{"formula": "amorphous In-Ga-O with In:Ga = 1:5", "case": "O atom (bonded to 3 Ga; 2.56 Å from the defect) at an O vacancy holding one H (charge -1; as H on metal; the missing O was bonded to 3 Ga; nearest metals Ga at 1.9 Å, Ga at 2.0 Å, Ga at 2.6 Å, Ga at 3.2 Å and Ga at 3.4 Å)", "xc": "DFT (r2SCAN)", "remark": "not checked against measurements; a learned potential made the glass; metals trap two of the electrons, and in HSE06 such forms are almost never as stable as charge +1; without the cell's charged background, about 0.2 eV higher per unit of positive charge; with the core hole its sign may differ", "initial-state oxygen 1s core-electron binding energy minus its mean value in the film without defects [eV]": -0.48, "O 1s binding energy shift in the initial-state approximation, relative to the same atom without the defect [eV]": -0.34}
{"formula": "bare Ru(0001)", "case": "reaction HfCp(OMe)3 → Hf(C5H5)(OMe)2* + OMe* (HfCp(OMe)3 = (cyclopentadienyl)trimethoxohafnium) at a full inhibitor layer of acetic acid (bound by AcOH → C2H3O2* + ½ H2; 7.6 per nm²), less one molecule per cell,, 1.57 nm² cell, gas at 10 Pa", "xc": "transition-state theory on r2SCAN+rVV10", "remark": "not checked against measurements; an unconfirmed saddle; the inhibitors move aside, over an unknown barrier; with estimated vibrations", "log10 of the pre-exponential factor for the reaction from the adsorbed state in s⁻¹ at 250 °C": 9.1, "base-10 logarithm of the unimolecular rate constant from the adsorbed state in s⁻¹ at 250 °C": -7.6}
{"formula": "amorphous InGaZnO4 of low density (5.53 g/cm³)", "case": "Ga atom (bonded to 4 O; 2.79 Å from the defect) at interstitial H (charge -1; as H on metal; nearest metals Zn at 1.8 Å, In at 1.9 Å, Zn at 2.5 Å, Ga at 2.8 Å and In at 3.1 Å)", "xc": "DFT (r2SCAN)", "remark": "such values missed their lab check; a learned potential made the glass; usually not the lowest form at this charge", "⁷¹Ga quadrupole coupling constant (C_Q) [MHz]": -14.5, "electric field gradient asymmetry parameter": 0.27}
{"formula": "amorphous SiO2 with a surface OH concentration of 4.1 × 10¹⁴ cm⁻²", "case": "etch step (*O)SiF3 + PF3(g) → *OPF2 + SiF4(g) (PF3 breaking the last Si-O back bond; once the site has reacted with 2 HF), four-coordinate Si site, Si-F = 1.56/1.57/1.57 Å and Si-O = 1.60 Å in the initial state, 1.60 Å bond dissociates, 1.45 nm² periodic cell", "xc": "transition-state theory on RPBE//r2SCAN+rVV10", "remark": "r2SCAN+rVV10 missed its lab check on barriers; a higher saddle may lie on the way; one patch of a glass that a learned potential made; one site of one small amorphous model; the surface is metastable, as it has a lower form", "log10 of the elementary-step rate per free surface site in s⁻¹ from the gas at p = 1 Torr and T = 25 °C": -35.3, "log10 of the elementary-step rate per free surface site in s⁻¹ from the gas at p = 1 Torr and T = 250 °C": -19.9, "log10 of the elementary-step rate per free surface site in s⁻¹ from the gas at p = 1 Torr and T = 600 °C": -11.5}
{"formula": "amorphous HfO2 with 6.7×10¹⁴ OH/cm²", "case": "reaction [C2H3O2]* + Hf(NEtMe)4 → NEtMe* + [C2H3O2]Hf(NEtMe)3* (Hf(NEtMe)4 = tetrakis(ethylmethylamido)hafnium) at a full inhibitor layer of acetic acid (bound by AcOH + OH* → C2H3O2* + H2O; 6.7 per nm²), less one molecule per cell,, 1.19 nm² periodic slab model", "xc": "HSE06-D3(BJ)//r2SCAN+rVV10", "remark": "not checked against measurements; one patch of a glass that a learned potential made", "ΔE, separated reactants → adsorbed products [eV]": 0.65}
{"formula": "Co", "sg": "Fm-3m", "case": "free-standing 0.4 nm thick (111) film, 2 atomic layers", "xc": "RPBE on rescaled PBEsol geometries", "N(E_F) [states/(eV atom)]": 0.781}
{"formula": "amorphous Ga-Zn-O with Ga:Zn = 2:1", "case": "O atom (bonded to 1 Ga and 2 Zn; 3.52 Å from the defect) at an O vacancy holding one H (charge -1; as H on metal; the missing O was bonded to 2 Ga and 2 Zn; nearest metals Ga at 1.1 Å, Ga at 1.7 Å, Zn at 2.5 Å, Ga at 3.2 Å and Zn at 3.4 Å)", "xc": "LAK on r2SCAN geometries", "remark": "such values missed their lab check; a learned potential made the glass; metals trap two of the electrons, and in HSE06 such forms are almost never as stable as charge +1; includes a lasting rearrangement of the glass; the sign means little, as η is near 1", "¹⁷O C_Q [MHz]": 2.67}
{"formula": "polar dissociation of an isolated BiH3 molecule to BiH2⁺ and H⁻ by electron impact", "xc": "PBE0-D3(BJ)//ωB97X-D3(BJ)", "remark": "not checked against measurements", "thermochemical threshold at 0 K [eV]": 10.09}